Computed values

## YInSc2Al2N6 (C2), uniaxial strain ∥ [010]: -1.6%
GGA-PBE results
maximum distance from In to its first-shell neighbors: 2.356 Å
average Poisson strain: 0.402 %

## InSn5 (F222), +1% biaxial strain in the (001) plane
GGA-PBE results
maximum distance from In to its first-shell neighbors: 3.260 Å
strain perpendicular to the (001) plane: -0.830 %